DFT results

At the LDA level, BaAl$_{2}$PbO$_{6}$ (R-3, rhombohedral) shows an atomic volume of 14.5 Å^3/atom.
According to GGA-PBEsol, Sr$_{2}$SnCl$_{8}$ (C2/m, monoclinic) has a formation energy of -1.81 eV per atom.
According to GGA-PBEsol, InAlO$_{3}$ (R3c, rhombohedral) (-3% (10-10) biaxial strain, out-of-plane dimension fixed) (remark: without LO-TO splitting) has a top zone-centre optical mode of 741 cm^-1.
According to MACE-MPA-0 (machine-learned potential), ZrNi$_{7}$ (P-6m2, hexagonal) (remark: without LO-TO splitting) has a top zone-centre optical mode of 252 cm^-1.